Simulation summary

Formula, Symmetry, Case, Functional, Remark, Maximum PF/τ at room temperature [×10¹⁰ W/(m K² s)], Maximum PF/τ at 600 K [×10¹⁰ W/(m K² s)], Maximum PF/τ at 900 K [×10¹⁰ W/(m K² s)]
Mg3ZnO4, R-3m, holes, r2SCAN with spin–orbit coupling, -, 13, 30, 45
orthorhombic Cs2Se3, "Cmc21, no. 36", conduction electrons, HSE06 with spin–orbit coupling, -, 5.7, 15, 24
tetragonal AuGaSe2, "P42/m, no. 84", conduction electrons, r2SCAN with spin–orbit coupling, -, 4.3, 15, 30
monoclinic Mg2C3, "C2/m, no. 12", mobile holes (h⁺), r2SCAN with spin–orbit coupling, -, 17, 51, 84
orthorhombic LaInSe2, "Amm2, no. 38", conduction electrons, r2SCAN with spin–orbit coupling, "The undoped crystal's own electrons and holes change the coefficient by 10 μV/K or more up to 10¹⁸ per cm³ at 300 K, up to 10¹⁹ at 600 K and up to 10²⁰ at 900 K, and the second set's often at heavier doping and lower temperature too. Those values, of which some even have their sign reversed, hang on the gap, and on giving electrons and holes the same relaxation time. r2SCAN usually makes a gap too narrow. HSE06 gives these bands a gap of 0.32 eV", 9.4, 19, 34
BaSi(PO4)2, C2/m, electrons, r2SCAN with spin–orbit coupling, -, 3.0, 8.1, 14
monoclinic Sr2CaTeO6, "P21/c, no. 14", mobile holes (h⁺), r2SCAN with spin–orbit coupling, "The holes are so heavy that they may hop rather than move in bands, which the calculation assumes", 12, 14, 16
orthorhombic CsB3H8, "Cmcm, no. 63", mobile holes (h⁺), r2SCAN with spin–orbit coupling, -, 27, 29, 28